First-principles data

Crystal; Symmetry; Case; Method; Remark; Result; experimental value
Ti2CuAl; #47; -; MACE-MPA-0 (machine-learned potential); -; lowest zone-centre optic mode frequency (negative when imaginary) 129.4 cm⁻¹; -
Ca2FeTaO6; #123; -; SevenNet-0 (machine-learned potential); -; lowest zone-centre optic mode frequency (negative when imaginary) -81.30 cm⁻¹; -
HfSi5N8; #166; -; DFT (PBEsol); -; "lowest zone-centre optic mode frequency (negative when imaginary) 100.6 cm⁻¹; average electronic part of the relative permittivity 6.327; n_avg (long-wavelength limit, mean over directions) 2.515"; -
zinc-blende AlP; F-43m; +1.6% uniaxial strain along [110], other dimensions held; DFT (PBEsol); -; "lowest zone-centre optic mode frequency (negative when imaginary) 424.6 cm⁻¹; average electronic part of the relative permittivity 8.368; n_avg (long-wavelength limit, mean over directions) 2.893"; "unstrained AlP (cubic, F-43m): electronic permittivity = 7.6; unstrained AlP (zincblende, F-43m): refractive index = 3.027 (300 K)"
CaSrHf2O6; Amm2; -; DFT-LDA; -; lowest zone-centre optic mode frequency (negative when imaginary) -97.76 cm⁻¹; -
Ga2CS; R3m; +2% uniaxial strain along [0001]; DFT (PBE); -; lowest zone-centre optic mode frequency (negative when imaginary) 100.4 cm⁻¹; -
LaYTa2O8; #5; -; DFT (PBE); -; lowest zone-centre optic mode frequency (negative when imaginary) 97.11 cm⁻¹; -
CsHgSb; #194; -; PBE+D3(BJ); -; lowest zone-centre optic mode frequency (negative when imaginary) 22.41 cm⁻¹; -
Mg4SnSiO8; #216; -; SevenNet-0 (machine-learned potential); -; lowest zone-centre optic mode frequency (negative when imaginary) 152.0 cm⁻¹; -
Zr6BSnSi; #174; -; PET-OMat-S (machine-learned potential); -; lowest zone-centre optic mode frequency (negative when imaginary) 107.5 cm⁻¹; -
ordered Ga0.5Al0.5Bi; #115; +2% uniaxial strain along [001], other dimensions held; DFT (PBE); -; lowest zone-centre optic mode frequency (negative when imaginary) 36.67 cm⁻¹; -
Ta2NbN3; #187; -; PET-OMAD-S (machine-learned potential); -; lowest zone-centre optic mode frequency (negative when imaginary) 116.5 cm⁻¹; -
TaMnCoAl; #216; -; WC; -; lowest zone-centre optic mode frequency (negative when imaginary) 198.1 cm⁻¹; -
ordered ZnS0.5Se0.5; #115; -; DFT (PBE); -; lowest zone-centre optic mode frequency (negative when imaginary) 69.58 cm⁻¹; -
MoSi2-type Au2Al; #139; -; PET-OMat-S (machine-learned potential); -; lowest zone-centre optic mode frequency (negative when imaginary) 76.32 cm⁻¹; -
Sr2BiNbO6; #123; -; MACE-MPA-0 (machine-learned potential); -; lowest zone-centre optic mode frequency (negative when imaginary) -174.5 cm⁻¹; -
HfTiN2; P4/mmm; +0.8% uniaxial strain along [110]; PET-OMat-S (machine-learned potential); -; lowest zone-centre optic mode frequency (negative when imaginary) 193.2 cm⁻¹; -
ordered ZnS0.5Te0.5; #156; -; DFT (PBE); -; lowest zone-centre optic mode frequency (negative when imaginary) 49.53 cm⁻¹; -
L12 Pd3Au; Pm-3m; +1% biaxial strain in the (110) plane; DFT (PBE); -; lowest zone-centre optic mode frequency (negative when imaginary) 112.7 cm⁻¹; -
TiO2; P6222; -; DFT (PBE); doubtful; lowest zone-centre optic mode frequency (negative when imaginary) 11.26 cm⁻¹; -
Co2PtSi6; #164; -; MACE-MPA-0 (machine-learned potential); -; lowest zone-centre optic mode frequency (negative when imaginary) 60.94 cm⁻¹; -
WMoSe6; Amm2; -; rVV10; -; lowest zone-centre optic mode frequency (negative when imaginary) 38.06 cm⁻¹; -
ordered Cd0.5Hg0.5S; #115; -1.5% biaxial strain in the (001) plane; MACE-MPA-0 (machine-learned potential); -; lowest zone-centre optic mode frequency (negative when imaginary) 31.06 cm⁻¹; -
Cr3GaO; #221; at 15 GPa; SevenNet-l3i5 (machine-learned potential); -; lowest zone-centre optic mode frequency (negative when imaginary) -271.7 cm⁻¹; -